DFT results

| Compound | Symmetry | Method | Remark | Result | experiment |
|---|---|---|---|---|---|
| CuO₂Se₂Sr₂Zn | P3m1 | DFT-r2SCAN | - | spin polarisation of current -45 % | - |
| Eu₂N₃Si | Cmce | DFT-r2SCAN | - | net magnetic moment 2.2 μB per atom | - |
| AgO₃Pt | R3̄ | DFT-r2SCAN | - | states at Fermi level with spin-orbit coupling 0.44 per eV per atom | - |
| K₂O₁₂Pu₃Zn | P1̄ | r²SCAN+U | - | mean Bader basin volume (K) 23.1 Å³; mean Bader basin volume (Zn) 8.5 Å³; mean Bader basin volume (Pu) 13.5 Å³; mean Bader basin volume (O) 16.2 Å³ | - |
| As₂S₅ | Fdd2 | r²SCAN+rVV10 | - | bulk over shear modulus 1.57; longitudinal sound speed 2.76 km/s; transverse sound speed 1.62 km/s; mean sound speed 1.80 km/s; Debye temperature 177 K; minimum lattice thermal conductivity 0.37 W/(m K) | As2S5 (amorphous): longitudinal speed of sound 2.22 km/s |
| Ba2SrTcO6 | P21/c | DFT-r2SCAN | - | magnetisation 0.075 T; spin polarisation at Fermi level 100 % | - |
| AuCs₂MnS₄ | Amm2 | r²SCAN+rVV10 | - | sizes of spin moments (with spin-orbit coupling, Mn) 3.55 μB | - |
| Sc4Co3Ir | Pmmm | DFT-r2SCAN | metallic, and in good metals electrons carry most of the heat | bulk over shear modulus 1.61; longitudinal sound speed 5.42 km/s; transverse sound speed 3.16 km/s; mean sound speed 3.51 km/s; Debye temperature 416 K; minimum lattice thermal conductivity 1.0 W/(m K) | - |
| Ag2In2GeS6 | Cc | DFT-r2SCAN | - | elastic constant (C44) 16.8 GPa; elastic constant (C55) 19.1 GPa; elastic constant (C66) 17.4 GPa; elastic constant (C15) -3.6 GPa; elastic constant (C25) -0.2 GPa; elastic constant (C35) -2.6 GPa | - |
| Al₄GeSr₂Zn₃ | P4̄m2 | DFT-r2SCAN | - | electrons per atom (filled shells, Zn 3d) 9.9; band centre from the Fermi level (filled shells, Zn 3d) -7.55 eV; electrons per atom (filled shells, Al 3p) 2.8; band centre from the Fermi level (filled shells, Al 3p) -2.73 eV; electrons per atom (filled shells, Ge 4s) 1.4; band centre from the Fermi level (filled shells, Ge 4s) -8.83 eV | - |
| FZr | R3̄m | r²SCAN+rVV10 | - | interband ε2 (3 eV) 11; interband ε2 (5 eV) 5.7 | - |
| NbSnY | P4/nmm | DFT-r2SCAN | - | permittivity at 633 nm (ε1) 6.4; permittivity at 633 nm (ε2) 18 | - |